{"compound": "non-crystalline HfO₂ layer over a non-crystalline In₂O₃ underlayer", "system": "In atom (bonded to 5 O at 2.12 to 2.31 Å; 2.9 Å from the defect's centre; 3.5 Å into the amorphous In2O3 from the interface) at an O vacancy with 2 N in place of 2 O beside it (charge +6; 0.7 Å into the amorphous In2O3 from the interface) in a stack", "method": "HSE", "remark": "one small model of the interface; includes a wider rearrangement of the stack; an unsure alignment; atoms move off their sites; the defect has rebonded away from its first site", "ground-state IAO charge of In [e]": 1.26}
{"compound": "HfZrO4", "space_group": "Pc", "system": "Y on Hf's site next to Y on Zr's site, polar orthorhombic phase, Hf and Zr in alternate (001) planes, charge -1, spin 1/2, about C1 symmetry, nucleus: O with 2 Hf at 2.05 to 2.28 Å and 1 Zr at 2.18 Å, 2.36 Å from the atom with the most spin", "method": "r2SCAN on HSE06 geometries", "remark": "this charge is never the stable one", "eQV_zz/h at the ¹⁷O nucleus [MHz]": -4.24, "Voronoi atomic spin population ρ [electrons]": 0.277}